DFT results

- Rh_3 on Si(100)-(2×1) fully terminated by F at one F per dimer atom, lowest-energy configuration found, surface reaction allowed: DFT (PBEsol) (remark: the same calculation in r2SCAN+rVV10 missed its lab check; may include a change of the surface itself; an atom lies within the surface; it reacts with the surface, and a lower structure may well be missing) excess energy per atom relative to the bulk metal 0.24 eV, binding energy per atom relative to free atoms (positive = bound) 6.43 eV